DFT results

According to DFT (r2SCAN), S_i in pentatitanium trisilicide (Ti5Si3) in P63/mcm, No. 193 (lowest-energy site, S coordinated by 6 Ti, relative to gas-phase S2) (remark: not checked against measurements) has a dissolution energy neglecting zero-point vibrations of -3.74 eV and an E_sol (with ZPE) of -3.70 eV.
At the transition-state theory on r2SCAN+rVV10 with PBEsol's prefactor level, the Zn monomer at an A step (square microfacet) on Rh(111) (remark: this method missed its lab check on barriers; the slab's magnetism may be an artefact; the prefactor is assumed, and may be tenfold off) shows an interlayer mass-transport rate per path, exchange mechanism, downward, at 25 °C of 2.3 s⁻¹, an interlayer mass-transport rate per path, exchange mechanism, downward, at 100 °C of 570 s⁻¹, an interlayer mass-transport rate per path, exchange mechanism, downward, at 250 °C of 310000 s⁻¹ and an interlayer mass-transport rate per path, exchange mechanism, downward, at 400 °C of 1e+07 s⁻¹.
According to PBEsol ΔSCF on r2SCAN geometries, the Ge_C–N_C pair in cubic diamond (carbon) (charge +1, atom: N with 3 C at 1.52 Å and 1 Ge at 1.79 Å, part of the defect) (remark: such values missed their lab check; one k-point can split like atoms by about 0.3 eV) has a N 1s XPS chemical shift vs. N on the C site (q = +1) of -0.90 eV.
At the DFT (r2SCAN) level, the O_i–O_i pair in hexagonal lanthanum(III) oxide (charge -2, at a 6-fold site of O, C1 symmetry, local vibrational mode: the 3rd highest of 6) (remark: may lie within the host's longitudinal optical band) shows a squared mass-weighted eigenvector weight on an O at 2.65 Å from the defect's O, largest of the 3 O atoms at that distance of 0.27, a kinetic-energy weight of the mode on the O neighbor 2.65 Å from the defect's O that ranks 2nd of 3 such atoms of 0.18, a kinetic energy distribution (KED) fraction of the mode for the defect O nearest La of 0.13, a squared amplitude of the normalized mass-weighted eigenvector on one O atom at a distance of 2.66 Å from the defect O of 0.12 and a share of the mode's kinetic energy on an O 2.65 Å from the defect's O, the 3rd highest in share of 3 such of 0.05.
According to HSE06-D3(BJ)//r2SCAN+rVV10, the etch step SF6(g) → F (on 1 W) + SF5 (on 1 O) (SF6 breaking its S-F bond) on clean (001) facet of m-WO3 (1.08 nm² surface cell) (remark: not checked against measurements; a lower path may exist) has an E(TS) − E(adsorbed state) of 3.04 eV, a TS energy relative to separated reactants of 2.64 eV, a reverse barrier of 2.60 eV and an overall activation energy, taken as the largest climb from any state to a later one of 3.04 eV.
According to HSE06 + transition-state theory with r2SCAN prefactors, H_int in a-InGaSnZnO, In:Ga:Sn:Zn = 2:1:1:2 (site average) (remark: a learned potential made the glass; not checked against measurements; in r2SCAN it would probably ionise first at some sites) has an order of magnitude (log10) of the per-second rate of the lowest-barrier H hop among the metals at 100 °C, charge state -1 of 0.5, an order of magnitude (log10) of the per-second rate of the lowest-barrier H hop among the metals at 250 °C, charge state -1 of 4.1 and an order of magnitude (log10) of the per-second rate of the lowest-barrier H hop among the metals at 400 °C, charge state -1 of 6.2.
At the DFT (r2SCAN) level, an H atom (of a hydroxyl; nearest O at 0.968 and 2.21 Å; its O has Ga at 1.91 Å (which has 5 O), Ga at 1.98 Å (6 O)) at interstitial H (charge -1; as a hydroxyl; nearest metals Ga at 2.4 Å, Ga at 2.6 Å, Ga at 2.8 Å, Ga at 2.8 Å and Ga at 2.9 Å) in amorphous Ga2O3 (remark: such values missed their lab check, which had only other elements; a learned potential made the glass; metals trap two of the electrons) shows a quadrupolar coupling C_Q(²H) of 0.287 MHz and an EFG asymmetry parameter η of 0.04.
At the ωB97M-V//r2SCAN+rVV10 level, iPrOH adsorbed on fluorinated monoclinic HfO2(001), with 7.6 bridging F per nm² (coverage 0.95 per nm², intact) (remark: not checked against measurements; one of several forms of this termination; the surface is metastable, as it has a lower form) shows an E_ads (negative for stable adsorption) of -1.70 eV.